First-principles data

Compound  Case  Method  Remark  HOMO offset relative to the polar orthorhombic Pca2_1 phase, with levels aligned at the anions [eV]  Lowest unoccupied level relative to that of the polar Pca21 phase, aligned at the anions [eV]
C-substituted t-phase ZrO₂ (space group P42/nmc), 3.12% of anion sites C, 3.12% of O sites vacant for charge compensation  Zr₃₂C₂O₆₀ cell at its equilibrium lattice parameters  HSE06 on r2SCAN+rVV10 geometries  not checked against measurements  -0.09  0.44
m-Hf₀.₅Zr₀.₅O₂ (space group P21/c) with substitutional Y at 3.12% of cation sites and F at 1.56% of anion sites  fully relaxed, single Zr₁₆Hf₁₅YO₆₃F SQS  HSE06 on r2SCAN+rVV10 geometries  not checked against measurements  0.01  -0.27
monoclinic (P21/c) ZrO2 with Sr on 3.12% of the cation sites and Ta on 6.25% of the cation sites  stress-free, one quasi-random Zr29Ta2SrO64 cell  HSE06 on r2SCAN+rVV10 geometries  not checked against measurements  -0.03  -0.11
ZrO₂ with the monoclinic P21/c structure and dual cation substitution by Sr (6.25%) and Ta (12.5%)  fully relaxed, single Zr₂₆Ta₄Sr₂O₆₄ SQS  HSE06 on r2SCAN+rVV10 geometries  not checked against measurements  -0.03  -0.12
monoclinic (P21/c) Hf₀.₅Zr₀.₅O₂ with La on 3.12% and Gd on 3.12% of cation sites and compensating vacancies on 1.56% of O sites  fully relaxed, single Hf₁₅Zr₁₅LaGdO₆₃ SQS  HSE06 on r2SCAN+rVV10 geometries  not checked against measurements; 4f levels left out  0.02  0.15
antipolar orthorhombic (Pbca) HfO2 with Sr on 3.12% of the cation sites and Nb on 6.25% of the cation sites  stress-free, one quasi-random Hf29Nb2SrO64 cell  HSE06 on r2SCAN+rVV10 geometries  not checked against measurements  0.01  0.03
antipolar orthorhombic (Pbca) ZrO2 with Ba on 3.12% of the cation sites and W on 3.12% of the cation sites  stress-free, one quasi-random Zr30BaWO64 cell  HSE06 on r2SCAN+rVV10 geometries  not checked against measurements  0.11  -0.05
monoclinic (P21/c) Hf0.25Zr0.75O2 with Y on 6.25% of the cation sites and compensating vacancies on 1.56% of the O sites  stress-free, one quasi-random Zr23Hf7Y2O63 cell  HSE06 on r2SCAN+rVV10 geometries  not checked against measurements  0.05  0.32
ZrO₂ with the monoclinic P21/c structure and dual cation substitution by La (12.5%) and W (6.25%)  fully relaxed, single Zr₂₆La₄W₂O₆₄ SQS  HSE06 on r2SCAN+rVV10 geometries  not checked against measurements; the monoclinic phase is strongly distorted  -0.10  0.17
P42/nmc-phase ZrO₂ whose cation sites are 6.25% Y and whose anion sites are 3.12% Cl  fully relaxed, single Zr₃₀Y₂O₆₂Cl₂ SQS  HSE06 on r2SCAN+rVV10 geometries  not checked against measurements  0.32  0.09
antipolar orthorhombic (Pbca) Hf₀.₅Zr₀.₅O₂ with La on 6.25% of cation sites, compensating vacancies on 1.56% and uncompensated vacancies on 1.56% of O sites  fully relaxed, single Hf₁₅Zr₁₅La₂O₆₂ SQS  HSE06 on r2SCAN+rVV10 geometries  not checked against measurements  0.13  0.14